According to r2SCAN+rVV10, a single W atom adsorbed on Ir(111) at a biaxial strain of −1.5% has a d_min(adatom–Ir) at the saddle point of the lowest-energy hopping path of 2.28 Å, a height h at the TS of the most favorable hop, above the top atom of the clean surface of 1.79 Å, a Bader charge at the transition state of the lowest-barrier hop of 0.83 e and a magnitude of the Hirshfeld atomic spin population N↑ − N↓ of the adatom at the easiest hop's saddle point of 0.00 Bohr magnetons.